At the optB88-vdW//r2SCAN+rVV10 level, bis(cyclopentadienyl)dimethylhafnium adsorbed on a full inhibitor layer of trimethoxy(propyl)silane (bound by Si(nPr)(OMe)3 → SiC6H15O3* + ½ H2; 1.9 per nm²), less one molecule per cell, on bare (0001) face of ruthenium (1.57 nm² of surface per supercell) (remark: not checked against measurements) shows a molecular adsorption energy (negative if bound) of -1.38 eV. According to optB88-vdW//r2SCAN+rVV10, the reaction C3H9OSi* + H* → C3H10OSi at a full inhibitor layer of (dimethylamino)trimethylsilane (bound by SiMe3(NMe2) + H* → SiC3H9* + C2H7N; 2.8 per nm²) on hydroxylated wurtzite ZnO(0001), with 5.6 bridging OH per nm² (1.44 nm² cell) (remark: r2SCAN+rVV10 missed its lab check on layers' densities and losses; the polar slab has an unscreened field) has a reaction energy (to the adsorbed products) of 1.01 eV, a reaction energy (to the separated products) of 2.65 eV and a desorption energy of the gaseous product of 1.64 eV. According to transition-state theory on ωB97M-V//r2SCAN+rVV10, the reaction Si-H* + Ru(acac)2(CO)2 → Si-Ru(acac)(CO)2* + Hacac (Ru(acac)2(CO)2 = bis(acetylacetonato)dicarbonylruthenium) on Si(100)-(2×1) with two H per dimer, one on each dimer atom (2.36 nm² supercell, gas pressure 10 Pa) (remark: r2SCAN+rVV10 missed its lab check on sticking probabilities; the saddle may be that of another motion) has a Arrhenius activation energy of the reaction from the adsorbed state (250 °C) of 1.53 eV, a log10 of the rate constant of the reaction from the adsorbed state in s⁻¹ (250 °C) of -1.9, a log10 of the reverse rate constant in s⁻¹ (250 °C) of -1.8 and a log10 of the reaction probability per collision (250 °C) of -14.9. According to HSE06-D3(BJ)//r2SCAN+rVV10, H2 adsorbed on amorphous MoO3 with 4.1 OH per nm² (a model of molybdenum's native oxide), carrying the product of MoOCl4 → MoOCl3* + Cl* (1.46 nm² of surface per supercell) (remark: not checked against measurements; one patch of a glass that a learned potential made; the precursor's own reaction is doubtful) has a molecular adsorption energy (negative if bound) of -0.04 eV. According to transition-state theory on optB88-vdW//r2SCAN+rVV10, the reaction [C4H9S]* + Ru(EtCp)2 → EtCp* + [C4H9S]Ru(EtCp) (Ru(EtCp)2 = bis(ethylcyclopentadienyl)ruthenium) at a full inhibitor layer of butanethiol (bound by BuSH → C4H9S* + H*; 0.7 per nm²) on dehydrated surface of amorphous SiO2 bearing strained, exposed Si centers and 1.4 free OH groups per square nanometer (1.45 nm² supercell, gas pressure 10 Pa) (remark: not checked against measurements; from a constrained structure, not a true saddle; one patch of a glass that a learned potential made; the slab has a lower form; with estimated vibrations) has a log10 of the net rate per site in s⁻¹, ignoring competing reactions (150 °C) of -25.8, a log10 of the net rate per site in s⁻¹, ignoring competing reactions (250 °C) of -21.5 and a log10 of the net rate per site in s⁻¹, ignoring competing reactions (350 °C) of -18.6. According to rev-vdW-DF2//r2SCAN+rVV10, the reaction [C4H9S]* + Ru(tmm)(CO)3 → [C4H9S]Ru(tmm)(CO)2* + CO (Ru(tmm)(CO)3 = tricarbonyl(trimethylenemethane)ruthenium) at a full inhibitor layer of butanethiol (bound by BuSH → C4H9S* + ½ H2; 5.0 per nm²) on Mo(110) surface covered by half a monolayer of oxygen on triply coordinated sites in a (2×1) pattern (1.82 nm² of surface per supercell) (remark: not checked against measurements; from a constrained structure, not a true saddle) has a transition-state energy (relative to the separated reactants) of 2.95 eV and an activation barrier (from the adsorbed state) of 3.43 eV. At the HSE06-D3(BJ)//r2SCAN+rVV10 level, the reaction Mo(CO)2(NO)* + H2 → Mo(CO)(NO)(H2)* + CO (with further changes of bonds, with the co-reactant's H-H bond parted) on hydroxylated monoclinic ZrO2(-111), with 4.5 bridging OH per nm², carrying the product of O-H* + Mo(MeCp)(CO)2(NO) → O-Mo(CO)2(NO)* + MeCpH (1.33 nm² of surface per supercell) (remark: not checked against measurements; the reference surface relaxed to a lower form) shows an activation barrier (from the adsorbed state) of 0.91 eV, a transition-state energy (relative to the separated reactants) of 0.81 eV and a reaction energy (from the separated reactants to the adsorbed products) of 0.74 eV. At the transition-state theory on optB88-vdW//r2SCAN+rVV10 level, the reaction Ru(EtCp)2 → C14H17Ru* + H* (by C-H scission, on the surface's metal atoms; Ru(EtCp)2 = bis(ethylcyclopentadienyl)ruthenium) at a full inhibitor layer of phenylphosphonic acid (bound by PhPO3H2 → PC6H6O3* + ½ H2; 4.5 per nm²) on bare TiN(100) slab (1.78 nm² supercell, gas pressure 10 Pa) (remark: not checked against measurements; from a constrained structure, not a true saddle; its electronic state is in doubt; the final products' energy is unknown; with estimated vibrations) shows a log10 of the net rate per site in s⁻¹, ignoring competing reactions (150 °C) of -33.0, a log10 of the net rate per site in s⁻¹, ignoring competing reactions (250 °C) of -26.9 and a log10 of the net rate per site in s⁻¹, ignoring competing reactions (350 °C) of -22.7. At the r2SCAN+rVV10 level, the reaction [C3H3N2]H* + Hf(NMe2)4 → [C3H3N2]Hf(NMe2)3* + HNMe2 (Hf(NMe2)4 = tetrakis(dimethylamido)hafnium) at a full inhibitor layer of imidazole (bound by imidazole + OH* → C3H3N2* + H2O; 3.3 per nm²) on amorphous HfO2 with 6.7 OH per nm² (1.19 nm² cell) (remark: not checked against measurements; one patch of a glass that a learned potential made) shows a transition-state energy (relative to the separated reactants) of -0.97 eV, a reaction energy (from the separated reactants to the adsorbed products) of -1.83 eV and a reaction energy (from the separated reactants to the separated products) of -1.21 eV. According to transition-state theory on rev-vdW-DF2//r2SCAN+rVV10, H2 adsorbed on a full inhibitor layer of acetic acid (bound by AcOH + OH* → C2H3O2* + H2O; 3.4 per nm²) on amorphous WO3 with 4.1 OH per nm² (a model of tungsten's native oxide) (1.46 nm² cell) (remark: r2SCAN+rVV10 missed its lab check on layers' densities and losses; one patch of a glass that a learned potential made; the reference surface relaxed to a lower form) has a Arrhenius activation energy of molecular desorption (250 °C) of 0.02 eV, a log10 of the rate constant of molecular desorption in s⁻¹ (150 °C) of 12.4, a log10 of the rate constant of molecular desorption in s⁻¹ (250 °C) of 12.5, a log10 of the rate constant of molecular desorption in s⁻¹ (350 °C) of 12.5 and a log10 of the rate constant of molecular desorption in s⁻¹ (450 °C) of 12.5. According to transition-state theory on optB88-vdW//r2SCAN+rVV10, the reaction hexyne → C6H9* + H* (by C-H scission, on the surface's metal atoms; hexyne = 3-hexyne) on bare cubic TaN(100), distorted (1.54 nm² cell, gas at 10 Pa) (remark: r2SCAN+rVV10 missed its lab check on sticking probabilities; a structure isn't fully relaxed; assumes that the H is carried off; its electronic state is in doubt; the ideal slab's distortion is peculiar to this cell) has a log10 of the net rate per site in s⁻¹, ignoring competing reactions (150 °C) of -0.8, a log10 of the net rate per site in s⁻¹, ignoring competing reactions (250 °C) of 1.6, a log10 of the net rate per site in s⁻¹, ignoring competing reactions (350 °C) of 3.2 and a log10 of the net rate per site in s⁻¹, ignoring competing reactions (450 °C) of 4.1. According to RPBE//r2SCAN+rVV10, the reaction C4H9S* + H2 → BuSH + H* at a full inhibitor layer of butanethiol (bound by BuSH + OH* → C4H9S* + H2O; 3.8 per nm²) on disordered RuO2 layer on Ru(0001), with 3.8 OH per nm² (a model of ruthenium's native oxide) (1.57 nm² cell) (remark: r2SCAN+rVV10 missed its lab check on layers' densities and losses; a structure isn't fully relaxed; its electronic state is in doubt; one patch of a glass that a learned potential made) has an activation barrier (from the adsorbed state) of 1.04 eV and a transition-state energy (relative to the separated reactants) of 1.20 eV. According to transition-state theory on rev-vdW-DF2//r2SCAN+rVV10, the reaction [C4H9S]* + MoCl5 → Cl* + [C4H9S]MoCl4 at a full inhibitor layer of butanethiol (bound by BuSH → C4H9S* + ½ H2; 5.9 per nm²), less one molecule per cell, on bare Cu(100) (1.01 nm² cell, gas at 10 Pa) (remark: not checked against measurements; from a constrained structure, not a true saddle; the adsorbed precursor is ionized, so this holds only at about one per cell; the reference layer relaxed to a lower form; the top may be a constrained point on the way into the layer; with estimated vibrations) has a log10 of the net rate per site in s⁻¹, ignoring competing reactions (250 °C) of 4.1, a log10 of the net rate per site in s⁻¹, ignoring competing reactions (400 °C) of 4.1 and a log10 of the net rate per site in s⁻¹, ignoring competing reactions (550 °C) of 3.8. At the r2SCAN+rVV10 level, the reaction Ru(cymene)(chd·H)* + H2 → Ru(chd·H)(H2)* + cymene on β-Si3N4(0001) with 6.0 OH and 6.0 NH per nm², carrying the product of O-H* + Ru(cymene)(chd) → O-Ru(cymene)(chd·H)* (1.50 nm² cell) (remark: not checked against measurements; a lower path may exist; from a constrained structure, not a true saddle; the slab has a lower form) shows an activation barrier (from the adsorbed state) of 1.51 eV and a transition-state energy (relative to the separated reactants) of 1.43 eV. According to transition-state theory on rev-vdW-DF2//r2SCAN+rVV10, the reaction Ru(PhEt)(Et-chd) → Ru(PhEt)* + Et-chd (Ru(PhEt)(Et-chd) = (1-ethyl-1,4-cyclohexadiene)(ethylbenzene)ruthenium) on amorphous Al2O3 with 7.2 F per nm² (1.11 nm² cell, gas at 10 Pa) (remark: this method missed its lab check on sticking probabilities; a higher saddle may lie on the way; a lower path may exist; crowded by its periodic images; one patch of a glass that a learned potential made; the saddle may be that of another motion; the slab has a lower form) has a log10 of the net rate per site in s⁻¹, ignoring competing reactions (150 °C) of -12.0, a log10 of the net rate per site in s⁻¹, ignoring competing reactions (250 °C) of -9.5, a log10 of the net rate per site in s⁻¹, ignoring competing reactions (350 °C) of -7.9 and a log10 of the net rate per site in s⁻¹, ignoring competing reactions (450 °C) of -6.7. According to ωB97M-V//r2SCAN+rVV10, MoO2Cl2 adsorbed on GaN(0001) with 3/4 ML OH and 1/4 ML H2O on the top-layer Ga atoms (1.05 nm² of surface per supercell) (remark: not checked against measurements; includes a rearrangement of the surface; the polar slab has an unscreened field; the slab has a lower form) has a molecular adsorption energy (negative if bound) of -1.47 eV. According to transition-state theory on ωB97M-V//r2SCAN+rVV10, the reaction Ge-H* + Si2H6 → Ge-SiH2(SiH3)* + H2 on Ge(100)-(2×1) with two H per dimer, one on each dimer atom (1.28 nm² supercell, gas pressure 10 Pa) (remark: r2SCAN+rVV10 missed its lab check on sticking probabilities; other bonds change too) has a log10 of the net rate per site in s⁻¹, ignoring competing reactions (150 °C) of -20.2, a log10 of the net rate per site in s⁻¹, ignoring competing reactions (250 °C) of -16.0, a log10 of the net rate per site in s⁻¹, ignoring competing reactions (350 °C) of -13.1 and a log10 of the net rate per site in s⁻¹, ignoring competing reactions (450 °C) of -11.0. At the transition-state theory on optB88-vdW//r2SCAN+rVV10 level, tetrakis(dimethylamido)hafnium adsorbed on a full inhibitor layer of phenylphosphonic acid (bound by PhPO3H2 → PC6H6O3* + ½ H2; 2.0 per nm²), less one molecule per cell, on bare W(110) (1.48 nm² cell) (remark: not checked against measurements; with estimated vibrations) shows a Arrhenius activation energy of molecular desorption (250 °C) of 2.16 eV, a log10 of the rate constant of molecular desorption in s⁻¹ (150 °C) of -2.1, a log10 of the rate constant of molecular desorption in s⁻¹ (250 °C) of 2.8 and a log10 of the rate constant of molecular desorption in s⁻¹ (350 °C) of 6.2. At the transition-state theory on r2SCAN+rVV10 level, the reaction WCl4* + H2 → WHCl3* + HCl on Cu2O(100) with 5.6 μ-OH per square nanometre (modelling native copper oxide) carrying the O-WCl4* from O-H* + WCl5 → O-WCl4* + HCl (1.43 nm² supercell, gas pressure 10 Pa) (remark: not checked against measurements) shows a log10 of the net rate per site in s⁻¹, ignoring competing reactions (150 °C) of -9.8, a log10 of the net rate per site in s⁻¹, ignoring competing reactions (250 °C) of -6.9, a log10 of the net rate per site in s⁻¹, ignoring competing reactions (350 °C) of -5.0 and a log10 of the net rate per site in s⁻¹, ignoring competing reactions (450 °C) of -3.7.